Computed values

formula  case  theory  net Bader charge on the adsorbate [e]  work function change on adsorption [eV]  highest harmonic wavenumber of the adsorbate [cm-1]
Mo(N(CH3)2)4 adsorbed on Mo(321) pre-covered by 5.4 Al atoms nm⁻²  1.67 nm² of surface per periodic cell  rev-vdW-DF2  -1.59  -1.03  3097